When the (111) surface of Mg8SiSn3 [Pm-3m] (3.8 Å film) is calculated with r2SCAN+D3(BJ)-ATM+SOC, the surface energy is 0.69 J/m².
We ran r2SCAN+SOC on NbW8 [#139] and found that its density of states within about 0.2 eV of the Fermi level is 0.364 states/eV per atom.
When the (010) surface of ScPb2BiO6 [#14] (11.7 Å slab) is calculated with HISS+SOC, the calculated smallest direct gap is 3.018 eV.
When CrFCl2 [#71] is calculated with MVS, the largest spin moment on one atom is 2.910 μB.
We ran DFT (PBEsol) on the (100) surface of EuZn2Sn2 [#129] (6.8 Å slab) and found that its work function is 4.09 eV.
We ran hybrid DFT (HSE06) on the (101) surface of K2MnCl4Br2 [#139] (22.6 Å slab) and found that its calculated band gap is 1.55 eV.
When Bi substituting for Sb (4-fold site) in Ca2Rh4InSb3 [C222] (1 in 9) is calculated with r2SCAN+SOC, the density of states within about 0.4 eV of the Fermi level is 0.561 states/eV per atom.
When the (110) surface of Pd5Ag4Zn [#123] (6.0 Å slab) is calculated with HSE12 (remark: doubtful: it includes the strain energy of another functional's geometry), the surface energy is 1.18 J/m².